Calculated properties

With r2SCAN, we obtain for the recoil ejection of HfF from the surface of rearranged form of amorphous HfO2 with F (kick along the outward normal to the group HfF as a whole, which has 2 Hf-O and 3 Hf-F bonds to the surface and whose Hf lies 1.90 Å below the highest atom, 1.19 nm² cell at 0 K) (remark: a learned potential made the glass) a mean Hf-O bond length between it and the substrate before the kick of 2.02 Å, a mean Hf-F bond length between it and the substrate before the kick of 2.13 Å, a pre-kick Hf-F bond length in the group of 1.90 Å, a pre-recoil total Bader charge of the fragment of 2.03 e, a Bader charge on the kicked Hf atom before the kick of 2.71 e and an avg. Bader charge (bonded F neighbors, pre-kick) of -0.74 e.